DFT results

We ran HSE06+D3 on C2H6Cd (P2_1/c) ([010], [100] shear strain component = +2.25%) and found that its electron effective mass is 0.93 m_e.
When the sodium uranium sulfide Na2US3 (C2/m) is calculated with PBEsol, the volume is 22.2 Å³/atom.
We ran PBEsol on the zirconium manganese germanide ZrMnGe (I4/mmm) and found that its density of states within about 0.2 eV of the Fermi level is 0.730 states/eV per atom, its spin polarisation near the Fermi level is 29.01 % and its largest spin moment on one atom is 1.818 μB.
We ran HSE06 on Br1 F2 I3 Rb2 (I4mm) (with the lattice vectors of Cs2I3BrF2) and found that its computed band gap is 2.24 eV.